DFT results

crystal; space group; case; method; remark; result
Ag2NiSnS4; Fmm2, #42; -; optB86b-vdW; doubtful: it includes the strain energy of another functional's geometry; formation energy -0.28 eV atom⁻¹
AgScSO5; C2/c, #15; -; MACE-MPA-0 (machine-learned potential); -; average volume per atom 13.9 Å³ per atom
TiPdCuAu; I-4m2; -; DFT-PBEsol; -; "in-plane Drude plasma frequency 4.005 eV; Drude plasma energy ħω_p along the c axis 2.034 eV; direction-averaged ρλ 15.75 10⁻¹⁶ Ω m²; resistivity–mean free path product in the basal plane 12.08 10⁻¹⁶ Ω m²; ρλ figure of merit for c-axis transport 40.20 10⁻¹⁶ Ω m²; ν (Hill average) 0.369"
NiAs-type ScTe; -; ε_biax = -1% in the (11-20) plane; DFT-PBEsol; without LO-TO splitting; highest phonon wavenumber at q = 0 (without LO–TO splitting) 233 1/cm